Within r²SCAN + Boltzmann transport with electron-phonon scattering, Heusler LuPd2In in Fm-3m (remark: this method missed its lab check on Hall coefficients for a constant mean free path; may not be converged; the functionals disagree on the Hall coefficient's sign) is found to have an ordinary weak-field Hall coefficient at 295 K (negative if electron-like) of 0.137 ×10⁻¹⁰ m³/C and a phonon-limited Hall mobility at 295 K of 0.91 cm²/(V s). Within HSE06 + Boltzmann transport with a constant mean free path, Hg₃Zr in Pm3̄m, no. 221 (r2SCAN structure) (remark: the same calculation in r2SCAN missed its lab check; the lattice has imaginary phonons at 295 K in one or more functionals; the mean Hall coefficient's sign depends on the scattering that is assumed) is found to have an ordinary weak-field Hall coefficient at 295 K (negative if electron-like) of 1.87 ×10⁻¹⁰ m³/C. B₄Ir₄Y in P4₂/n, no. 86 (r2SCAN structure) was studied in r²SCAN with spin–orbit coupling + Boltzmann transport with a constant relaxation time (remark: the same calculation in r2SCAN missed its lab check on Hall coefficients for a constant mean free path; so anisotropic that a polycrystal's value can lie far from the mean), where its ordinary weak-field Hall coefficient at 295 K (negative if electron-like) (field along a) equals 4.02 ×10⁻¹⁰ m³/C, its ordinary weak-field Hall coefficient at 295 K (negative if electron-like) (field along c) equals 9.33 ×10⁻¹⁰ m³/C and its ordinary weak-field Hall coefficient at 295 K (negative if electron-like) (averaged over directions) equals 5.79 ×10⁻¹⁰ m³/C. Ga₂Y in P6/mmm, no. 191 (r2SCAN structure) was studied in PBEsol + Boltzmann transport with a constant mean free path (remark: the same calculation in r2SCAN missed its lab check; the lattice has imaginary phonons at 295 K in one or more functionals), where its ordinary weak-field Hall coefficient at 295 K (negative if electron-like) (field along a) equals 0.959 ×10⁻¹⁰ m³/C, its ordinary weak-field Hall coefficient at 295 K (negative if electron-like) (field along c) equals 1.74 ×10⁻¹⁰ m³/C and its ordinary weak-field Hall coefficient at 295 K (negative if electron-like) (averaged over directions) equals 1.22 ×10⁻¹⁰ m³/C. AlBaGe in P6̄m2, no. 187 (r2SCAN structure) was studied in r²SCAN with spin–orbit coupling + Boltzmann transport with a constant mean free path (remark: the same calculation in r2SCAN missed its lab check; the lattice has imaginary phonons at 295 K in one or more functionals; so anisotropic that a polycrystal's value can lie far from the mean), where its ordinary weak-field Hall coefficient at 295 K (negative if electron-like) (field along a) equals 3.17 ×10⁻¹⁰ m³/C, its ordinary weak-field Hall coefficient at 295 K (negative if electron-like) (field along c) equals -3.11 ×10⁻¹⁰ m³/C and its ordinary weak-field Hall coefficient at 295 K (negative if electron-like) (averaged over directions) equals 1.08 ×10⁻¹⁰ m³/C. NiPZr₄ in P4/mcc, no. 124 (r2SCAN structure) was studied in r²SCAN with spin–orbit coupling + Boltzmann transport with a constant mean free path (remark: the same calculation in r2SCAN missed its lab check), where its ordinary weak-field Hall coefficient at 295 K (negative if electron-like) (field along a) equals 4.50 ×10⁻¹⁰ m³/C, its ordinary weak-field Hall coefficient at 295 K (negative if electron-like) (field along c) equals -4.68 ×10⁻¹⁰ m³/C and its ordinary weak-field Hall coefficient at 295 K (negative if electron-like) (averaged over directions) equals 1.44 ×10⁻¹⁰ m³/C. Within PBEsol + Boltzmann transport with a constant mean free path, antifluorite PRh₂ (r2SCAN structure) (remark: the same calculation in r2SCAN missed its lab check) is found to have an ordinary weak-field Hall coefficient at 295 K (negative if electron-like) of 2.45 ×10⁻¹⁰ m³/C. Within LAK + Boltzmann transport with a constant mean free path, ILa₂Ni₂ in P6̄m2, no. 187 (r2SCAN structure) (remark: the same calculation in r2SCAN missed its lab check; without dispersion, so weakly bound layers or chains may lie too far apart; the mean Hall coefficient's sign depends on the scattering that is assumed; so anisotropic that a polycrystal's value can lie far from the mean) is found to have an ordinary weak-field Hall coefficient at 295 K (negative if electron-like) (field along a) of -4.25 ×10⁻¹⁰ m³/C, an ordinary weak-field Hall coefficient at 295 K (negative if electron-like) (field along c) of 6.76 ×10⁻¹⁰ m³/C and an ordinary weak-field Hall coefficient at 295 K (negative if electron-like) (averaged over directions) of -0.579 ×10⁻¹⁰ m³/C. Within HSE06 + Boltzmann transport with a constant relaxation time, In₉Pt₁₃ in C2/m, no. 12 (r2SCAN structure, axes b < c < a) (remark: the same calculation in r2SCAN missed its lab check on Hall coefficients for a constant mean free path; the mean Hall coefficient's sign depends on the scattering that is assumed) is found to have an ordinary weak-field Hall coefficient at 295 K (negative if electron-like) (averaged over directions) of 0.390 ×10⁻¹⁰ m³/C. CuAu-type BiLi was studied in r²SCAN + Boltzmann transport with electron-phonon scattering (remark: this method missed its lab check on Hall coefficients for a constant mean free path; so anisotropic that a polycrystal's value can lie far from the mean), where its ordinary weak-field Hall coefficient at 295 K (negative if electron-like) (field along a) equals 1.77 ×10⁻¹⁰ m³/C, its ordinary weak-field Hall coefficient at 295 K (negative if electron-like) (field along c) equals -0.091 ×10⁻¹⁰ m³/C, its ordinary weak-field Hall coefficient at 295 K (negative if electron-like) (averaged over directions) equals 1.15 ×10⁻¹⁰ m³/C and its phonon-limited Hall mobility at 295 K (from the means over directions) equals 9.5 cm²/(V s). NbSn₂ in Fddd, no. 70 (r2SCAN structure, axes a < b < c) was studied in PBEsol + Boltzmann transport with a constant relaxation time (remark: the same calculation in r2SCAN missed its lab check on Hall coefficients for a constant mean free path; a component's sign depends on the scattering that is assumed), where its ordinary weak-field Hall coefficient at 295 K (negative if electron-like) (field along a) equals -7.83 ×10⁻¹⁰ m³/C, its ordinary weak-field Hall coefficient at 295 K (negative if electron-like) (field along b) equals -5.93 ×10⁻¹⁰ m³/C, its ordinary weak-field Hall coefficient at 295 K (negative if electron-like) (field along c) equals -3.69 ×10⁻¹⁰ m³/C and its ordinary weak-field Hall coefficient at 295 K (negative if electron-like) (averaged over directions) equals -5.81 ×10⁻¹⁰ m³/C. Sc5Ge3 in P63/mcm (r2SCAN structure) was studied in LAK + Boltzmann transport with a constant mean free path (remark: the same calculation in r2SCAN missed its lab check), where its ordinary weak-field Hall coefficient at 295 K (negative if electron-like) (field along a) equals -4.37 ×10⁻¹⁰ m³/C, its ordinary weak-field Hall coefficient at 295 K (negative if electron-like) (field along c) equals -11.1 ×10⁻¹⁰ m³/C and its ordinary weak-field Hall coefficient at 295 K (negative if electron-like) (averaged over directions) equals -6.61 ×10⁻¹⁰ m³/C. NiSnY in Pnma, no. 62 (r2SCAN structure, axes b < a < c) was studied in HSE06 + Boltzmann transport with a constant mean free path (remark: the same calculation in r2SCAN missed its lab check; so anisotropic that a polycrystal's value can lie far from the mean), where its ordinary weak-field Hall coefficient at 295 K (negative if electron-like) (field along a) equals 5.30 ×10⁻¹⁰ m³/C, its ordinary weak-field Hall coefficient at 295 K (negative if electron-like) (field along b) equals -0.645 ×10⁻¹⁰ m³/C, its ordinary weak-field Hall coefficient at 295 K (negative if electron-like) (field along c) equals 3.04 ×10⁻¹⁰ m³/C and its ordinary weak-field Hall coefficient at 295 K (negative if electron-like) (averaged over directions) equals 2.56 ×10⁻¹⁰ m³/C. Within r²SCAN + Boltzmann transport with a constant relaxation time, Ca₂Li₂O₁₀Ta₃ in I4/mmm, no. 139 (r2SCAN structure) (remark: this method missed its lab check on Hall coefficients for a constant mean free path; so anisotropic that a polycrystal's value can lie far from the mean; numerically unsure, as it hardly conducts in one direction) is found to have an ordinary weak-field Hall coefficient at 295 K (negative if electron-like) (field along a) of -1.82 ×10⁻¹⁰ m³/C, an ordinary weak-field Hall coefficient at 295 K (negative if electron-like) (field along c) of -14.0 ×10⁻¹⁰ m³/C and an ordinary weak-field Hall coefficient at 295 K (negative if electron-like) (averaged over directions) of -5.88 ×10⁻¹⁰ m³/C. half-Heusler AuBiCa (r2SCAN structure) was studied in HSE06 + Boltzmann transport with a constant mean free path (remark: the same calculation in r2SCAN missed its lab check; without dispersion, so weakly bound layers or chains may lie too far apart; its Fermi surface is small, so slight doping could change this greatly), where its ordinary weak-field Hall coefficient at 295 K (negative if electron-like) equals -185 ×10⁻¹⁰ m³/C. LaNi9Si2 in I41/amd (r2SCAN structure) was studied in r²SCAN + Boltzmann transport with a constant relaxation time (remark: this method missed its lab check on Hall coefficients for a constant mean free path; so anisotropic that a polycrystal's value can lie far from the mean), where its ordinary weak-field Hall coefficient at 295 K (negative if electron-like) (field along a) equals 1.10 ×10⁻¹⁰ m³/C, its ordinary weak-field Hall coefficient at 295 K (negative if electron-like) (field along c) equals -3.78 ×10⁻¹⁰ m³/C and its ordinary weak-field Hall coefficient at 295 K (negative if electron-like) (averaged over directions) equals -0.530 ×10⁻¹⁰ m³/C. Within LAK + Boltzmann transport with a constant relaxation time, CRe₂ in P6₃/mmc, no. 194 (r2SCAN structure) (remark: the same calculation in r2SCAN missed its lab check on Hall coefficients for a constant mean free path; so anisotropic that a polycrystal's value can lie far from the mean) is found to have an ordinary weak-field Hall coefficient at 295 K (negative if electron-like) (field along a) of 0.896 ×10⁻¹⁰ m³/C, an ordinary weak-field Hall coefficient at 295 K (negative if electron-like) (field along c) of -2.10 ×10⁻¹⁰ m³/C and an ordinary weak-field Hall coefficient at 295 K (negative if electron-like) (averaged over directions) of -0.102 ×10⁻¹⁰ m³/C. Cu₂InLu₂ in P4/mbm, no. 127 (r2SCAN structure) was studied in PBEsol + Boltzmann transport with a constant relaxation time (remark: the same calculation in r2SCAN missed its lab check on Hall coefficients for a constant mean free path; so anisotropic that a polycrystal's value can lie far from the mean), where its ordinary weak-field Hall coefficient at 295 K (negative if electron-like) (field along a) equals 1.85 ×10⁻¹⁰ m³/C, its ordinary weak-field Hall coefficient at 295 K (negative if electron-like) (field along c) equals 1.96 ×10⁻¹⁰ m³/C and its ordinary weak-field Hall coefficient at 295 K (negative if electron-like) (averaged over directions) equals 1.89 ×10⁻¹⁰ m³/C. Within r²SCAN with spin–orbit coupling + Boltzmann transport with a constant relaxation time, Ge₃Zr₅ in P6₃/mcm, no. 193 (r2SCAN structure) (remark: the same calculation in r2SCAN missed its lab check on Hall coefficients for a constant mean free path) is found to have an ordinary weak-field Hall coefficient at 295 K (negative if electron-like) (field along a) of 0.049 ×10⁻¹⁰ m³/C, an ordinary weak-field Hall coefficient at 295 K (negative if electron-like) (field along c) of 13.3 ×10⁻¹⁰ m³/C and an ordinary weak-field Hall coefficient at 295 K (negative if electron-like) (averaged over directions) of 4.48 ×10⁻¹⁰ m³/C. Within r²SCAN + Boltzmann transport with a constant mean free path, Ni3P in I-4 (r2SCAN structure) (remark: this method missed its lab check; the bands' parts of the mean Hall coefficient nearly cancel, so unequal scattering could change even its sign; so anisotropic that a polycrystal's value can lie far from the mean) is found to have an ordinary weak-field Hall coefficient at 295 K (negative if electron-like) (field along a) of -0.817 ×10⁻¹⁰ m³/C, an ordinary weak-field Hall coefficient at 295 K (negative if electron-like) (field along c) of 5.36 ×10⁻¹⁰ m³/C and an ordinary weak-field Hall coefficient at 295 K (negative if electron-like) (averaged over directions) of 1.24 ×10⁻¹⁰ m³/C. B₆La₃Ru₈ in Fmmm, no. 69 (r2SCAN structure, axes a < b < c) was studied in LAK + Boltzmann transport with a constant mean free path (remark: the same calculation in r2SCAN missed its lab check; a component's sign depends on the scattering that is assumed), where its ordinary weak-field Hall coefficient at 295 K (negative if electron-like) (field along a) equals -1.26 ×10⁻¹⁰ m³/C, its ordinary weak-field Hall coefficient at 295 K (negative if electron-like) (field along b) equals 0.962 ×10⁻¹⁰ m³/C, its ordinary weak-field Hall coefficient at 295 K (negative if electron-like) (field along c) equals -0.510 ×10⁻¹⁰ m³/C and its ordinary weak-field Hall coefficient at 295 K (negative if electron-like) (averaged over directions) equals -0.271 ×10⁻¹⁰ m³/C. Within r²SCAN + Boltzmann transport with a constant relaxation time, CaIrSi₃ in I4mm, no. 107 (r2SCAN structure) (remark: this method missed its lab check on Hall coefficients for a constant mean free path) is found to have an ordinary weak-field Hall coefficient at 295 K (negative if electron-like) (field along a) of 2.90 ×10⁻¹⁰ m³/C, an ordinary weak-field Hall coefficient at 295 K (negative if electron-like) (field along c) of 0.278 ×10⁻¹⁰ m³/C and an ordinary weak-field Hall coefficient at 295 K (negative if electron-like) (averaged over directions) of 2.03 ×10⁻¹⁰ m³/C. Within HSE06 + Boltzmann transport with a constant relaxation time, L10 PtZn in P4/mmm, no. 123 (r2SCAN structure) (remark: the same calculation in r2SCAN missed its lab check on Hall coefficients for a constant mean free path) is found to have an ordinary weak-field Hall coefficient at 295 K (negative if electron-like) (field along a) of -0.255 ×10⁻¹⁰ m³/C, an ordinary weak-field Hall coefficient at 295 K (negative if electron-like) (field along c) of 1.70 ×10⁻¹⁰ m³/C and an ordinary weak-field Hall coefficient at 295 K (negative if electron-like) (averaged over directions) of 0.396 ×10⁻¹⁰ m³/C. Within r²SCAN + Boltzmann transport with a constant relaxation time, CuNi₂Ti in Pmmn, no. 59 (r2SCAN structure, axes a < c < b) (remark: this method missed its lab check on Hall coefficients for a constant mean free path; so anisotropic that a polycrystal's value can lie far from the mean) is found to have an ordinary weak-field Hall coefficient at 295 K (negative if electron-like) (field along a) of 3.57 ×10⁻¹⁰ m³/C, an ordinary weak-field Hall coefficient at 295 K (negative if electron-like) (field along b) of -0.454 ×10⁻¹⁰ m³/C, an ordinary weak-field Hall coefficient at 295 K (negative if electron-like) (field along c) of 0.736 ×10⁻¹⁰ m³/C and an ordinary weak-field Hall coefficient at 295 K (negative if electron-like) (averaged over directions) of 1.28 ×10⁻¹⁰ m³/C.